Simulation summary

Calculations on Cd₄SSeTe₂ [R3m] with HSE06 hybrid DFT yield a calculated energy band gap of 0.9 eV.
Calculations on MgZr₂Rh [P4mm] (uniaxial strain ∥ [110]: +1.5%, transverse dimensions constant) with GGA-PBEsol yield a density of states N(E) averaged over approximately E_F ± 0.2 eV of 0.499 states/eV per atom, a mean Fermi speed of 4.001 10⁵ m/s, an energy difference ΔE with respect to the unstrained lattice of 2.318 meV per atom and a uniaxial stress (tension positive) of 2.564 GPa.